DFT results

[r2SCAN + spin-orbit coupling] CsBeAuS₂ (space group Cmme): valence spin splitting = 0.00 meV, valence spin splitting coefficient α = 0.00 eV Å, conduction spin splitting = 0.00 meV, conduction spin splitting coefficient α = 0.00 eV Å
[r2SCAN + spin-orbit coupling] FrBe2F5 (space group C2): valence spin splitting = 28 meV, valence spin splitting coefficient α = 0.13 eV Å, conduction spin splitting = 0.00 meV
[r2SCAN + spin-orbit coupling] ordered MgTe₀.₂₅Se₀.₅S₀.₂₅ (space group P-4m2): valence spin splitting = 0.00 meV, conduction spin splitting = 0.00 meV
[r2SCAN + spin-orbit coupling] PdGeTe₃ (space group C2/m): valence spin splitting = 0.00 meV, valence spin splitting coefficient α = 0.00 eV Å, conduction spin splitting = 0.00 meV, conduction spin splitting coefficient α = 0.00 eV Å
[r2SCAN + spin-orbit coupling] Pt₂In₂O₇ (space group Fd-3m): valence spin splitting = 0.00 meV, valence spin splitting coefficient α = 0.00 eV Å, conduction spin splitting = 0.00 meV, conduction spin splitting coefficient α = 0.00 eV Å
[r2SCAN + spin-orbit coupling] In₄Sn₃O₁₂ (space group P-1): valence spin splitting = 0.00 meV, valence spin splitting coefficient α = 0.00 eV Å, conduction spin splitting = 0.00 meV, conduction spin splitting coefficient α = 0.00 eV Å
[r2SCAN + spin-orbit coupling] C₁₁H₁₀N₄O₃S₂ (space group P-1): valence spin splitting = 0.00 meV, valence spin splitting coefficient α = 0.00 eV Å, conduction spin splitting = 0.00 meV, conduction spin splitting coefficient α = 0.00 eV Å
[r2SCAN + spin-orbit coupling] KRh(SO₄)₂ (space group C2/m): valence spin splitting = 0.00 meV, valence spin splitting coefficient α = 0.00 eV Å, conduction spin splitting = 0.00 meV, conduction spin splitting coefficient α = 0.00 eV Å